DFT results

r²SCAN with HSE06 band edges gives a Co(i) center in zinc-blende aluminum phosphide (remark: a lower state may be missing; a charge may not be stable) a highest stable charge state of 2 e.